Task: estimate the scalar-relativistic Hartree-Fock result for the manganese–palladium neutral-atom pair in isolation (lowest electronic state found, relative to the separated-atom limit) (remark: not checked against measurements).
Answer: V(r = 0.6 Å) 1015.3 eV, V(r = 0.7 Å) 555.7 eV, V(r = 0.8 Å) 320.4 eV, V(r = 0.9 Å) 193.8 eV, V(r = 1 Å) 121.5 eV and V(r = 1.1 Å) 78.43 eV

Task: estimate the scalar-relativistic Hartree-Fock result for an isolated pair of neutral C and Ca atoms (lowest electronic state found, relative to the separate atoms) (remark: not checked against measurements).
Answer: V(r = 0.35 Å) 817.5 eV, V(r = 0.4 Å) 591.1 eV, V(r = 0.45 Å) 442.9 eV, V(r = 0.5 Å) 340.5 eV, V(r = 0.6 Å) 205.3 eV and V(r = 0.7 Å) 120.9 eV